Calculated properties

InGaAsP (Pmc2₁, orthorhombic) by HSE06@PBE → computed Eg^dir 0.995 eV
ScInO₃ (C2/m, monoclinic), (1 0 0) facet, 5.8 Å slab by DFT (LDA) → computed Eg^dir 2.696 eV